| Formula | Symmetry | Case | Method | Remark | Result |
|---|---|---|---|---|---|
| amorphous SiO2 surface with an OH density of 4.1 nm⁻² | - | reaction O-H* + HfI4 → O-HfI3* + HI at a full inhibitor layer of bis(dimethylamino)dimethylsilane (bound by SiMe2(NMe2)2 + H* → SiC4H12N* + C2H7N; 2.1 per nm²), less one molecule per cell,, simulation cell cross-section 1.45 nm² | r2SCAN+rVV10 | not checked against measurements; an unconfirmed saddle; one patch of a glass that a learned potential made; the reference layer relaxed to a lower form; the slab has a lower form | transition-state energy (relative to the separated reactants) -0.21 eV; activation barrier (from the adsorbed state) 0.61 eV; shift of the transition-state energy by the inhibitor (inhibited less uninhibited surface, each at its best site) 0.60 eV |
| the reaction CHCHC* → CHC* + CH* on Ir(211) | - | - | r2SCAN+rVV10//rev-vdW-DF2 | the same calculation in rev-vdW-DF2 missed its lab check | activation barrier from the adsorbed reactant 1.37 eV |
| GaInZnO4 | #160 | scandium at the zinc position, ordered structure, charge state +1, phonon-carrier scattering neglected, defect concentration 1×10²⁰ cm⁻³, directionally averaged | PBEsol (partly with r2SCAN force constants) + T-matrix and Boltzmann transport | the same calculation in r2SCAN missed its lab check on dopants that give free carriers; the defect's scattering is probably a little low; the real, disordered material conducts heat much less well | lattice thermal conductivity at 200 K 38.0 W/(m K); lattice thermal conductivity at 400 K 15.6 W/(m K); lattice thermal conductivity at 600 K 9.78 W/(m K) |
| Ag(CO)⁺ + Cl dissociation pathway of isolated AgCl(CO)⁺ | - | - | ωB97M-V//ωB97X-D3(BJ) | not checked against measurements | dissociation energy at 0 K 0.81 eV |
| AlRh | #221 | N at a vacancy trap on the Al sublattice, N coordinated by 4 Al and 1 Rh, one Rh displaced from its site onto the Al sublattice, vacancy formation energy included, N referenced to N2 gas and removed Al to elemental Al | r2SCAN+rVV10 on rescaled r2SCAN geometries | not checked against measurements | solution energy (without zero-point energy) 4.81 eV; solution energy (with zero-point energy from r2SCAN) 4.83 eV |
| β-Si3N4(0001) with respective NH2 and NH surface densities of 6.0 and 6.0 nm⁻² | - | reaction N-SiH2Cl* + NH2 → N-SiHCl* + NH3 (hydrogen abstraction by a radical; following N-H* + SiH2Cl2 → N-SiH2Cl* + HCl; the grafted Si is bonded to one NH of the surface), slab area 1.50 nm² per cell | r2SCAN+rVV10 | charges from the smooth valence density | Bader charge of the reacting Si atom at the transition state 2.71 e; Bader charge of the reacting H atom at the transition state -0.45 e; Bader charge of the reacting N atom at the transition state -0.93 e |
| layered hexagonal (held flat) AlN with Mg on 4.17% of the cation sites and Hf on 4.17% of the cation sites | - | stress-free, one quasi-random Al44Mg2Hf2N48 cell | r²SCAN | not checked against measurements | lattice constant a 3.323 Å; lattice constant c 4.178 Å |
| an isolated pair of neutral B and W atoms | - | lowest electronic state found, relative to the separate atoms | scalar-relativistic r2SCAN | not checked against measurements | interaction energy (0.45 Å apart) 790.9 eV; interaction energy (0.5 Å apart) 575.9 eV; interaction energy (0.6 Å apart) 322.8 eV |